the loss of one H atom from adsorbed NH₃ to the Mo(110) surface, leaving NH₂* and H*, at a fluorine precoverage of 10.7 atoms per nm² (1.12 nm² cell) was studied in rev-vdW-DF2 (remark: this method missed its lab check on clean surfaces' barriers; the layer has a lower arrangement that the search missed; the barrier may be too high, as the path starts above the reactants' lowest state), where its reaction barrier measured from the adsorbed reactant equals 0.91 eV, its transition-state energy relative to the separately adsorbed products equals 1.37 eV and its TS energy shift, covered minus clean surface, gas-referenced equals -0.01 eV. Within rev-vdW-DF2, CH₃C(O)CHCCH₂* dissociation to CH₃C(O)CHCCH* + H* on the IrAl(110) surface exposing both Al and Ir is found to have a stretched C-H bond length in the TS geometry (bond breaking) of 1.49 Å, an absolute value of the transition-state imaginary frequency, frozen slab of 821 cm^-1, a net adsorbate charge at the transition state from Bader analysis of -1.32 e and a ZPE(TS) − ZPE(reactant state) of -0.14 eV. Within rev-vdW-DF2, the decomposition of surface-bound BCl₃ to surface-bound BCl₂ and chlorine adatom on Ir(111) (remark: not checked against measurements) is found to have a ΔEr (each adsorbed species calculated separately) of -0.53 eV. Within r²SCAN molecular dynamics, one impact of a neutral 25 eV Cl atom on clean Si(100) (p(2×2), buckled dimers) (incident along the normal, aimed at a point 0.1 Å from the highest Si atom, on a line that passes 0.10 Å from Si at the top and 1.82 Å from Si 1.4 Å below the top, slab at 0 K) (remark: one trajectory, not a mean) is found to have a maximum Cl penetration depth (measured from the highest target atom, negative above it) of 0.72 Å, a projectile–Si d_min over the whole run of 1.39 Å and a maximum recoil energy of any Si target atom of 25.57 eV. Within RPBE on rescaled rev-vdW-DF2 geometries, Ge in place of one Ni atom 2.0 Å below the ferromagnetic Ni(111) surface (remark: the same calculation in rev-vdW-DF2 missed its lab check on pure metals) is found to have an E_sub (Ge from Ge(s), Ni to FM Ni(s)) of -0.74 eV and an E_seg (vs. equivalent site 4.0 Å deep, negative when this site is preferred) of -0.01 eV. Within transition-state theory on r²SCAN+rVV10, one CO2 molecule in amorphous SiOCN containing 11 atomic percent hydrogen (modeled as Si₄₀O₄₀N₁₈C₁₀H₁₄) (at one cell's bottleneck, in a ring of 11 Si, 1 C, 3 N and 7 O atoms, centred 2.17 Å from the nearest atom of the undisturbed glass, closest contact C to H 2.32 Å) (remark: not checked against measurements; the glass is a bond-switching model; may hold only below about 10^3 Pa; for the intact gas, which may also react with the glass; uncertain by an order of magnitude or more; a real film may be far more permeable) is found to have a log10 of that cell's dilute-gas permeability in mol/(m s Pa) at 25 °C of -15.4. Within r²SCAN, an O atom (bonded to 2 In and 2 Zn; 3.95 Å from the defect) at interstitial H (charge -1; as a hydroxyl; nearest metals Zn at 2.4 Å, Ga at 2.5 Å, In at 2.6 Å, In at 2.7 Å and In at 2.8 Å) in a-In–Ga–Zn–O with cation ratio In:Ga:Zn = 5:1:3 (remark: not checked against measurements; a learned potential made the glass; metals trap two of the electrons, and in HSE06 such forms are almost never as stable as charge +1; without the cell's charged background, about 0.2 eV higher per unit of positive charge; with the core hole its sign may differ) is found to have an initial-state O 1s core-level binding energy shift relative to the O average in the defect-free film of 0.10 eV and a ΔEB(O 1s, initial state) with respect to the same site in the defect-free cell of 0.03 eV. Within PBE0-D3(BJ)//ωB97X-D3(BJ), gaseous Ir(PF3)2 (name: bis(trifluorophosphine)iridium) (remark: not checked against measurements) is found to have a vertical ionization energy of 8.23 eV, a first adiabatic ionization energy of 7.55 eV, a vertical EA of 1.88 eV, an electron affinity E(optimized neutral) − E(optimized anion) of 2.70 eV and a first VDE of the corresponding monoanion of 3.28 eV.